* wurtzite InN (space group P63mc), Hf on In's site, charge +1: HSE06 d(Hf–N) for the 4 closest N atoms 2.06 Å, spring constant along the Hf–N axis for each of the 4 nearest N atoms 11.7 eV/Å²